LDA predicts that BaSrCa2O2Te2 (P3m1) has a volume of 27.7 Å³ per atom.
TASK predicts that CoSb3 (Im-3) (at 1 GPa) has a calculated band gap of 0.58 eV. When CoSb3 (skutterudite, Im-3) at ambient pressure is measured, the band gap is 0.23 eV.
PBEsol gives Ag2Cu2TiTe4 (I-42m) ((001)-plane biaxial strain: +1.5%) a volume of 25.8 Å³ per atom.
r2SCAN gives Na2KAt3 (P-3m1) a static dielectric constant of 6.9.
HSE06 gives La3SnO (Pm-3m) a lowest optical phonon at the zone centre (negative if imaginary) of 92.98 cm⁻¹.
PET-OMat-S (machine-learned potential) gives CaAgZnSi2 (I-4m2) an elastic constant C44 of 47.18 GPa, a Poisson's ratio (Hill average) of 0.254, a longitudinal speed of sound in a polycrystal of 5.191 km/s, a transverse speed of sound in a polycrystal of 2.980 km/s and an elastic Debye temperature of 370.9 K.
HSE06 gives ZnGe2 (Fm-3m) a formation energy of 0.32 eV per atom.
r2SCAN gives FeGa (Pm-3m) (remark: without LO-TO splitting) a highest zone-center phonon of 241 cm⁻¹.
PBEsol+DMFT gives AgCuAsO4 (I-4) (+1.5% shear deformation between [100] and [001]) a largest lasting moment of a d shell in the paramagnet of 0.888 μB and a largest instantaneous moment of a d shell of 0.961 μB.
r2SCAN+D3(BJ) predicts that K2SrTa2O7 (I4/mmm) has a static dielectric constant of 38.6.
PBEsol predicts that NbCoSi (P4/nmm) has a bulk modulus of 229 GPa.
HSE06+BSE predicts that PNO (I212121) has a binding energy of the lowest direct exciton of 0.996 eV, an energy of the lowest bright exciton of 6.229 eV and a refractive index at 589 nm with excitons of 1.867.